Computed values

When Br_Se (site 1 of 2) in MgGaAlSe2Te2 [P1, #1] (1 in 10) is calculated with r2SCAN, the net spin magnetization integrated over the cell is 1 μ_B and the largest single-site spin moment (m_max) is 0.252 μ_B.

When NiBi4 [P4/nbm, #125] is calculated with PBEsol, the a is 6.481 Å, the cell length c is 6.273 Å, the calculated density is 11.28 g/cc, the average distance from each atom to its closest neighbor is 2.831 Å and the separation of the closest pair of atoms is 2.831 Å.

When RbMnCl3 [P4/mbm, #127] is calculated with WC (remark: not the ground state; doubtful: it includes the strain energy of another functional's geometry), the ΔH_f is -1.44 eV per atom. In experiments on RbMnCl3 (hexagonal, hexagonal BaTiO3 type, P63/mmc), the formation enthalpy is -224.7 kcal/mol (298 K, solution calorimetry).

We ran HSE12s on VCuZn6 [P4/mmm, #123] and found that its density of electronic states g(E) within roughly 0.4 eV on either side of the Fermi level is 0.291 states/eV per atom.

We ran r²SCAN+rVV10 on the (110) surface of Mg2ScPd [F-43m] (4.7 Å film) and found that its work function is 3.82 eV.

We ran HSE06 on I_Te (6-fold site) in GeAs2Te4 [R-3m, #166] (1 in 16) and found that its calculated max. energy gap near E_F is 0.586 eV and its calculated gap between the highest occupied and lowest unoccupied levels is 0.000 eV.

We ran HSE06 on ordered SrMg0.5Zn0.5(110) surface [P4/mmm, #123] (13.7 Å film) (remark: doubtful: it includes the strain energy of another functional's geometry) and found that its surface energy σ is 0.50 J m⁻².

When neutral H_i in BeO [P63/m, #176] (36-atom cell) is calculated with PBEsol, the calculated gap between the highest occupied and lowest unoccupied levels is 2.817 eV.

We ran TM on a 2D sheet of TiCr3Te8 [R-3m, #166] (1 layer) and found that its calculated electronic band gap is 0.00 eV.

When Te substituting for Br in Rb2SeBr4 [I4/mmm] (1 in 16) is calculated with HSE06, the a is 7.889 Å, the cell length c is 9.207 Å, the average distance from the dopant atom to the nearest neighboring atom is 2.458 Å and the volumetric strain based on volume per atom is 2.445 %.

When BaCu4P2 [R-3m, #166] is calculated with PET-MAD-S 1.6 (machine-learned potential), the mean atomic volume is 16.6 A^3/atom.

When Al5As4Bi [I-4, #82] is calculated with MGGAC, the harmonic mean of the directional hole effective masses is 0.343 m0.

When N substituting for C in Ti4AuZnC2 [P-6m2] (1 in 8) is calculated with HSE06, the density of electronic states g(E) within roughly 0.4 eV on either side of the Fermi level is 0.451 states/eV per atom.

We ran r2SCAN on HfRuPtSi2(100) surface [I-4m2, #119] (3.9 Å film) and found that its work function is 4.62 eV.

When P_Se (site 1 of 8) in ordered TaW0.5Mo0.5Se4 [P3m1, #156] (1 in 24) is calculated with r²SCAN+D3(BJ), the a is 3.374 Å, the cell length c is 25.88 Å, the average bond length at the dopant site (3 nearest neighbors) is 2.430 Å and the volumetric strain based on volume per atom is -0.166 %.

When neutral V_Zn in Hf3Co2Zn3 [P31m, #157] (24-atom cell, from the pure elements) is calculated with PBEsol, the E_form is 1.83 eV.

We ran rVV10 on HfZr2Se2Te4 [P1, #1] and found that its density of electronic states g(E) within roughly 0.4 eV on either side of the Fermi level is 0.291 states/eV per atom.

When ordered ZnS0.25Se0.75(010) surface [Cm, #8] (5.9 Å film) is calculated with r2SCAN, the electron affinity χ is 3.45 eV.

When Au3Cu [P63/mmc, #194] is calculated with WC, the ΔH_f is 0.00 eV per atom. Measurements on Au3Cu (phase not stated) find a formation enthalpy of -16.1 kJ/mol (298 K).

We ran PBEsol on Mo2AlC(11-20) surface [R3m, #160] (9.0 Å film) and found that its surface energy σ is 2.76 J m⁻².

When Nb8W2Mo(110) surface [C2/m, #12] (8.5 Å film) is calculated with r2SCAN (remark: doubtful: it includes the strain energy of another functional's geometry), the surface energy σ is 2.73 J m⁻².

When a neutral Te vacancy (site 2 of 2) in Sr4Te3 [R-3m] (28-atom cell) is calculated with r2SCAN, the mean radial displacement of the defect's first coordination shell (positive outward) is -0.069 Å and the largest atomic shift in the host crystal is 0.101 Å.

When BaMgCu [P4/nmm] is calculated with PBEsol, the mean atomic volume is 28.3 A^3/atom.

When neutral B_Ni (12-fold site) in Ni6BSi2 [P31m, #157] (27-atom cell) is calculated with LDA, the density of electronic states g(E) within roughly 0.4 eV on either side of the Fermi level is 0.321 states/eV per atom.

We ran r²SCAN+SOC on the (11-20) surface of MgHf2C [R3m] (9.8 Å film) (remark: doubtful: it includes the strain energy of another functional's geometry) and found that its surface energy σ is 2.06 J m⁻².

When neutral V_Mn in MnRh [Pm-3m, #221] (32-atom cell, Mn-rich) is calculated with PBEsol, the E_form is 1.94 eV.

We ran r2SCAN on Bi substituting for Zr (site 2 of 2) in CaSc2Zr3N6 [P-1] (1 in 9) and found that its density of electronic states g(E) within roughly 0.4 eV on either side of the Fermi level is 0.188 states/eV per atom.

We ran HSE06 on the (110) surface of Fr2Ni3S4 [Fmmm] (10.1 Å film) and found that its calculated electronic band gap is 0.80 eV.

We ran HSE06 on neutral Sc_i in Sc4InN3 [P63/mmc, #194] (48-atom cell, from the pure elements) (remark: doubtful: it includes the strain energy of another functional's geometry) and found that its E_form is 3.33 eV.

When InAl5Sb5As [Pm, #6] is calculated with TPSS, the electron effective mass m* is 0.10 m0.

We ran r2SCAN on a neutral H interstitial in SrMnTeO6 [P312] (27-atom cell) and found that its largest atomic shift in the host crystal is 0.209 Å.

We ran r²SCAN+rVV10 on GeO [Pmn21, #31] and found that its ΔH_f is -1.22 eV per atom. When GeO (phase not stated) is measured, the formation enthalpy is -62.6 kcal/mol (298.15 K, brown form).